Simulation summary

[transition-state theory on r2SCAN+rVV10] dried a-SiO2 with strained, exposed Si sites and 1.4 free OH/nm², reaction O-H* + Ru(tmm)(CO)3 → O-Ru(CO)3(tmm·H)* (Ru(tmm)(CO)3 = tricarbonyl(trimethylenemethane)ruthenium) at a full inhibitor layer of butanethiol (bound by BuSH → C4H9S* + H*; 0.7 per nm²), supercell area 1.45 nm², p_gas = 10 Pa (remark: not checked against measurements; from a constrained structure, not a true saddle; one patch of a glass that a learned potential made; the slab has a lower form; the true top may be higher; with estimated vibrations): log10 of the pre-exponential factor for the reaction from the adsorbed state in s⁻¹ at 250 °C = 12.6, log10 of the backward rate constant (s⁻¹) at 250 °C = 0.3
[r2SCAN+rVV10] bare copper(100), reaction C5H14NSi* → CH2* + C4H12NSi* at a full inhibitor layer of (dimethylamino)trimethylsilane (bound by SiMe3(NMe2) → SiC5H14N* + ½ H2; 2.0 per nm²), simulation cell cross-section 1.01 nm² (remark: this method missed its lab check on layers' densities and losses; an unconfirmed saddle): energy barrier to reaction = 0.97 eV
[transition-state theory on rev-vdW-DF2//r2SCAN+rVV10] W(110) + (2×1)-O(3-fold hollow) at θ = 1/2, reaction MoCl5 → MoCl4* + Cl* at a full inhibitor layer of butanethiol (bound by BuSH → C4H9S* + ½ H2; 5.3 per nm²), supercell area 1.70 nm², p_gas = 10 Pa (remark: not checked against measurements; a higher saddle may lie on the way; a product has no bond to the surface, and might desorb; an inhibitor lifts off the surface, over an unknown barrier; an unconfirmed saddle; each molecule is taken to wait as the bound ion; includes a rearrangement of the surface; the adsorbed precursor is ionized, so this holds only at about one per cell; the inhibitors move aside, over an unknown barrier; the product can fall back, so it assumes a further step that takes 1 s; with estimated vibrations): log10 of the site-normalised net rate (s⁻¹) at 250 °C, parallel reactions not considered = -13.2, log10 of the site-normalised net rate (s⁻¹) at 400 °C, parallel reactions not considered = -12.0, log10 of the site-normalised net rate (s⁻¹) at 550 °C, parallel reactions not considered = -12.3
[transition-state theory on rev-vdW-DF2//r2SCAN+rVV10] amorphous HfO2 with 6.7 OH per nm², reaction O-H* + Si3H8 → O-SiH(SiH3)2* + H2, 1.19 nm² cell, gas at 10 Pa (remark: this method missed its lab check on sticking probabilities; one patch of a glass that a learned potential made): Arrhenius activation energy Ea with the adsorbed state as initial state, T = 250 °C = 0.91 eV, log10 of the surface reaction rate constant relative to the adsorbed state, k in s⁻¹, T = 250 °C = 2.2, log10 of the backward rate constant (s⁻¹) at 250 °C = -5.1, log10 of the reaction probability at 250 °C = -9.6
[transition-state theory on optB88-vdW//r2SCAN+rVV10] bare TiN(100), bis(ethylcyclopentadienyl)ruthenium adsorbed on a full inhibitor layer of methanesulfonic acid (bound by MeSO3H → CH3SO3* + ½ H2; 5.6 per nm²), less one molecule per cell,, 1.78 nm² cell, gas at 10 Pa (remark: not checked against measurements; with estimated vibrations): log₁₀ of the equilibrium fractional surface coverage of the undissociated molecule at 250 °C, reactions excluded = -5.0
[transition-state theory on rev-vdW-DF2//r2SCAN+rVV10] Mo(110), with half a layer of O in threefold hollows (2×1), tricarbonyl(trimethylenemethane)ruthenium adsorbed, 1.12 nm² cell, gas at 10 Pa (remark: not checked against measurements; a lower, reacted state exists): log₁₀ of the equilibrium fractional surface coverage of the undissociated molecule at 250 °C, reactions excluded = -8.6
[transition-state theory on optB88-vdW//r2SCAN+rVV10] bare Ru(0001), reaction [C5H6O2]H* + HfCpCl3 → [C5H6O2]Hf(C5H5)Cl2* + HCl (HfCpCl3 = trichloro(cyclopentadienyl)hafnium) at a full inhibitor layer of acetylacetone (enol) (bound by Hacac → C5H7O2* + ½ H2; 2.5 per nm²), 1.57 nm² cell, gas at 10 Pa (remark: not checked against measurements; from a constrained structure, not a true saddle; the products lie above the transition state; with estimated vibrations): log10 of the site-normalised net rate (s⁻¹) at 150 °C, parallel reactions not considered = -0.8, log10 of the site-normalised net rate (s⁻¹) at 250 °C, parallel reactions not considered = -1.0, log10 of the site-normalised net rate (s⁻¹) at 350 °C, parallel reactions not considered = -1.2
[transition-state theory on optB88-vdW//r2SCAN+rVV10] a-Si3N4 with 4.3 NH2/nm² and 4.3 NH/nm², reaction [C2H3O2]* + MoCp2H2 → H* + [C2H3O2]MoH(C5H5)2 (MoCp2H2 = bis(cyclopentadienyl)dihydridomolybdenum) at a full inhibitor layer of acetic acid (bound by AcOH + NH2* → C2H3O2* + NH3; 4.3 per nm²), supercell area 1.16 nm², p_gas = 10 Pa (remark: not checked against measurements; its edge-sharing tetrahedra may be unusually reactive; one patch of a glass that a learned potential made; the slab has a lower form; with estimated vibrations): log10 of the site-normalised net rate (s⁻¹) at 150 °C, parallel reactions not considered = -27.5, log10 of the site-normalised net rate (s⁻¹) at 250 °C, parallel reactions not considered = -22.5, log10 of the site-normalised net rate (s⁻¹) at 350 °C, parallel reactions not considered = -19.2